Calculated properties

With r2SCAN on HSE06 geometries, we obtain for the C–Na complex (C_Si–Na_i) in alpha-quartz silica (charge 0, spin 1/2, about C1 symmetry, nucleus: Na with 6 O at 2.10 to 2.77 Å, part of the defect, 2.91 Å from the atom with the most spin) a quadrupole coupling eQVzz/h of ²³Na of -6.41 MHz and a net spin on the atom (in its Voronoi cell) of 0.005 electrons.